- hexagonal SnRh$_{2}$Y (P6$_{3}$/mmc), In$_{Sn}$ defect, substitution level 1/8: r2SCAN+SOC (remark: doubtful: it includes the strain energy of another functional's geometry) energy of substitution 0.5 eV
- monoclinic In$_{2}$Cu$_{2}$SiS$_{6}$ (Cc), neutral V$_{Si}$ defect, 44-atom simulation cell, with respect to the elemental phases: r2SCAN+rVV10 E$_{form}$ 3.5 eV